Calculations on the aqueous oxidation of the Si-H bond of Si(OSiH3)(SiH3)(OH)-H (a cluster model of silicon with oxygen) by H2O2 (3 further explicit waters, etchant at 1 mol/L, multistep oxidation) with ωB97M-V/SMD//B3LYP-D4 (remark: this method missed its lab check) yield a Gibbs free energy of activation ΔG‡ at 25 °C for the greatest climb from the reactants or any previously reached minimum of 119.0 kJ mol⁻¹, a log₁₀(k_TST/s⁻¹) per bond (25 °C, [etchant] = 1 M) of -8.1 and a log_10 of the per-bond second-order Eyring rate constant (M⁻¹ s⁻¹) at 25 °C in the dilute limit of -8.1. Calculations on the etch step *ReF5 + *F → ReF6(g) (the Re is an adatom, and takes F from the terrace) on Re(0001) with 8.6×10¹⁴ cm⁻² F adsorbed on the terrace (1.05 nm² cell) with transition-state theory on rev-vdW-DF2//r²SCAN+rVV10 (remark: not checked against measurements; the products lie above the transition state) yield a log10 of the barrier-crossing rate constant in s⁻¹ at 25 °C of -9.0, a log10 of the barrier-crossing rate constant in s⁻¹ at 250 °C of 0.2 and a log10 of the barrier-crossing rate constant in s⁻¹ at 600 °C of 5.1. Calculations on an O atom (bonded to 1 In, 2 Ga and 1 Zn; 3.48 Å from the defect) at an O vacancy holding one H (charge +1; as H on metal; the missing O was bonded to 2 In and 1 Ga; nearest metals In at 2.0 Å, Ga at 2.0 Å, In at 2.1 Å, Ga at 3.0 Å and In at 3.5 Å) in a-InGaZnO4 at a low density of 5.24 g/cm³ with r2SCAN (remark: not checked against measurements; a learned potential made the glass; without the cell's charged background, about 0.2 eV higher per unit of positive charge; with the core hole its sign may differ) yield an O 1s XPS binding energy shift (initial-state approximation) referenced to the mean of all O sites in the defect-free film of 0.28 eV and an O 1s binding energy shift without final-state effects, relative to the same atom in the absence of the defect of -0.27 eV. With HSE06 at r²SCAN's lattice, we obtain for the point defect P_Si in α-quartz SiO2 (charge +1, C2 symmetry) a mean P–O distance (defect P to 4 O neighbours) of 1.528 angstrom. Calculations on CHCCH(a) → CHCC(a) + H(a) on the Mo(321) facet with r²SCAN+rVV10//rev-vdW-DF2 (remark: the same calculation in rev-vdW-DF2 missed its lab check) yield an activation barrier relative to the adsorbed reactant of 0.69 eV. With transition-state theory on optB88-vdW//r²SCAN+rVV10, we obtain for the reaction O-H* + Hf(NEtMe)4 → O-Hf(NEtMe)3* + HNEtMe (Hf(NEtMe)4 = tetrakis(ethylmethylamido)hafnium) at a full inhibitor layer of bis(dimethylamino)dimethylsilane (bound by SiMe2(NMe2)2 + H* → SiC4H12N* + C2H7N; 1.7 per nm²), less one molecule per cell, on a-HfO2 (6.7 OH/nm²) (1.19 nm² cell, gas at 10 Pa) (remark: not checked against measurements; one patch of a glass that a learned potential made; other bonds change too; with estimated vibrations) a log10 kr (reverse reaction, kr in s⁻¹) at 250 °C of 12.9 and a base-10 logarithm of the reactive sticking coefficient, 250 °C of 0.0. With transition-state theory on optB88-vdW//r²SCAN+rVV10, we obtain for the reaction O-[C3H9Si]* + Hf(NMe2)4 → O-Hf(NMe2)3* + [C3H9Si]NMe2 (Hf(NMe2)4 = tetrakis(dimethylamido)hafnium) at a full inhibitor layer of (dimethylamino)trimethylsilane (bound by SiMe3(NMe2) + H* → SiC3H9* + C2H7N; 3.0 per nm²) on hydroxylated monoclinic ZrO2(-111), with 4.5 bridging OH per nm² (1.33 nm² cell, gas at 10 Pa) (remark: not checked against measurements; from a constrained structure, not a true saddle; with estimated vibrations) a log10 k_fwd (k_fwd in s⁻¹, adsorbed reactant) at 250 °C of -35.0. Calculations on the gas-phase dissociative electron attachment e⁻ + Ta(NEtMe)2 → Ta(NEtMe) + NEtMe⁻ with PBE0-D3(BJ)//ωB97X-D3(BJ) (remark: not checked against measurements) yield a thermodynamic threshold (T = 0 K) of 3.40 eV. Calculations on an O atom (bonded to 2 Ga and 1 Zn; 3.03 Å from the defect) at interstitial H (charge +1; as a hydroxyl; nearest metals Ga at 2.5 Å, In at 2.6 Å, Zn at 2.7 Å, Ga at 2.9 Å and Ga at 3.3 Å) in amorphous 1:3:2 indium-gallium-zinc oxide with HSE06 on r²SCAN geometries (remark: such values missed their lab check; a learned potential made the glass) yield a ¹⁷O quadrupolar coupling constant C_Q of 4.72 MHz. With scalar-relativistic PBE0, we obtain for a two-atom system of uncharged Si and Ir in free space (lowest electronic state found, relative to the separate atoms) (remark: not checked against measurements) a potential energy of interaction with the atoms 0.25 Å apart of 10034.1 eV, a potential energy of interaction with the atoms 0.3 Å apart of 6408.9 eV, a potential energy of interaction with the atoms 0.35 Å apart of 4302.0 eV, a potential energy of interaction with the atoms 0.4 Å apart of 2993.7 eV, a potential energy of interaction with the atoms 0.45 Å apart of 2125.8 eV and a potential energy of interaction with the atoms 0.5 Å apart of 1533.8 eV. Calculations on a surface Cu atom (bonded to 9 Cu, and to Br of the adsorbate; level with the adsorbate-free surface's top heavy atom; one of 4 alike) beside intact adsorbed HfBr4 on uncovered (111) face of copper (coverage 1.14 per nm²) with PBEsol ΔSCF on r²SCAN+rVV10 geometries (remark: its lab check passed, but had no case like this) yield a Cu 2p3/2 BE (vs. EF, one-point calibration to experiment) of 932.62 eV and a Cu 2p3/2 BE shift from the substrate signal of -0.19 eV. Calculations on W_i migration in MoSi2 (I4/mmm) with r2SCAN (remark: not checked against measurements; may not be converged with the cell's size) yield a transition-state solution energy of W, highest saddle, vs. elemental bulk W of 9.45 eV. Calculations on O_i-As_Ge in diamond-cubic Ge (at the measured lattice, charge +1, atom: Ge with 1 O at 1.78 Å, 2 Ge at 2.43 to 2.44 Å and 1 As at 2.46 Å, 1.8 Å from the defect) with r²SCAN ΔSCF (remark: such values missed their lab check; one k-point can split like atoms by about 0.3 eV) yield an initial-state term of ΔEB(Ge 2p) (defective minus perfect crystal) of 0.52 eV and a screening contribution to the Ge 2p binding-energy shift with respect to the pristine crystal of 0.28 eV. With r²SCAN+rVV10, we obtain for anatase TiO2 co-doped with 2 Al on Ti and 2 Cl on O sites per 8 formula units (lowest arrangement found, stress-free, space group P-1) (remark: not checked against measurements) an average Al bond length of 1.838 angstrom, an effective coordination number of Al of 4.1, an average Ti bond length of 1.910 angstrom and an effective coordination number of Ti of 5.2. Calculations on perovskite SrHfO3 with 2 substitutional Ta_Hf and 1 V_Sr in 8 formula units (lowest arrangement found, stress-free, space group P1) with PBEsol (remark: not checked against measurements) yield a lowest zone-centre optical mode frequency (39-atom cell, LO–TO splitting neglected) of 67 cm^-1 and a frequency of the highest zone-center optical mode (39 atoms per cell, no LO/TO splitting) of 850 cm^-1. Calculations on the gas-phase reaction SbH3 + HF → SbH2F + H2 with ωB97M-V//PBE0-D3(BJ) (remark: not checked against measurements) yield a reaction enthalpy at 298 K of -16.8 kJ mol⁻¹, a ΔG_rxn at 298 K and 1 bar of -14 kJ mol⁻¹, a ΔG_rxn at 500 K and 1 bar of -13 kJ mol⁻¹ and a ΔG_rxn at 700 K and 1 bar of -12 kJ mol⁻¹.